Calculated properties

one-shot HSE06 on r²SCAN+rVV10 orbitals and geometries gives a free-standing (110) film of 8 cation layers cut from polar orthorhombic (Pca21) HfO2 (polar axis c, with 1 H2O taken up on each face per 36 Å² cell) (remark: not checked against measurements; sensitive to the arrangement of H) a change in ionisation energy from the bare film (from the bulk band edge, mean of both faces) of 0.28 eV. HSE06 (partly with r²SCAN force constants) + T-matrix and Boltzmann transport predicts that C on the Al site in AlAs (aluminum arsenide) (charge state +1, free-carrier scattering neglected, defect concentration 1 × 10²⁰ cm⁻³) (remark: the same calculation in r2SCAN missed its lab check on dopants that give free carriers; the defect's scattering is probably a little low) has a lattice thermal conductivity at 300 K (free paths limited by boundaries to 20 nm) of 6.79 W/(m K), a lattice thermal conductivity at 300 K (free paths limited by boundaries to 100 nm) of 14.9 W/(m K) and a lattice thermal conductivity at 300 K (free paths limited by boundaries to 1000 nm) of 30.7 W/(m K). HSE06 on r²SCAN geometries predicts that an O atom (bonded to 2 In and 1 Ga; 3.31 Å from the defect) at interstitial H (charge +1; as a hydroxyl; nearest metals In at 2.6 Å, Ga at 2.6 Å, In at 3.0 Å, Ga at 3.0 Å and Zn at 3.5 Å) in InGaZnO4 (amorphous, low density, 5.53 g/cm³) (remark: such values missed their lab check; a learned potential made the glass; includes a lasting rearrangement of the glass) has a quadrupole coupling C_Q of ¹⁷O of 5.08 MHz. RPBE on r²SCAN+rVV10 geometries gives a short-circuited RuAl/BaTiO3/RuAl (001) heterostructure with Ru-terminated RuAl and with BaTiO3 in the tetragonal P4mm phase (16 cation planes thick, ending in TiO2 below and BaO above, CsCl-type RuAl strained to fit the film, abrupt single-domain model, at the top electrode) (remark: the same calculation in r2SCAN+rVV10 missed its lab check; the electrode is strained by up to 5.9%; carriers spilled into the film in r2SCAN+rVV10, so barriers and fields reflect a pinned band edge, not the interface; includes any change in the interface's bonding) a change in the electron barrier on polarization switching (pointing away from the electrode minus toward it) of 0.04 eV. PBE0-D3(BJ)//ωB97X-D3(BJ) predicts that the gas-phase dissociation RhOI → RhO + I (remark: not checked against measurements) has a bond dissociation energy at 0 K of 2.33 eV. r²SCAN+rVV10 predicts that a free-standing cubic (P-43m) ZrO2(111) slab with 5 cation layers (at -3% biaxial strain, bare, held to its symmetry) (remark: not checked against measurements; keeps its phase only while its symmetry is held) has an effective coordination number in cation layer 1 (counted from the polarization's positive face) of 6.6, an effective coordination number in cation layer 2 (counted from the polarization's positive face) of 7.3, an effective coordination number in cation layer 3 (counted from the polarization's positive face) of 7.3, an effective coordination number in cation layer 4 (counted from the polarization's positive face) of 7.4 and an effective coordination number in cation layer 5 (counted from the polarization's positive face) of 6.7. r²SCAN+rVV10 with PBEsol's Born charges and ε∞ predicts that the Ruddlesden-Popper phase Sr5Ti4O13 ((001) film at +3% biaxial strain, space group Cmc21, the ideal Ruddlesden-Popper cell's axes a ≤ b, single domain at 0 K and fixed strain) (remark: this method missed its lab check; the cell is polar, so this may be a frozen ferroelectric's response) has a lowest principal static permittivity of 29.9, a middle principal static permittivity of 37.3 and a highest principal static permittivity of 65.2. ωB97M-V//ωB97X-D3(BJ) predicts that the gas-phase dissociative electron attachment e⁻ + MeSH → CH2SH⁻ + H (parent molecule: methanethiol) (remark: not checked against measurements) has a thermochemical threshold energy at 0 K of 3.47 eV.